formula; space group; functional; remark; ΔHf [eV per atom]
tetragonal PbSnF2Cl2; P4mm; PBEsol; doubtful: it includes the strain energy of another functional's geometry; -1.73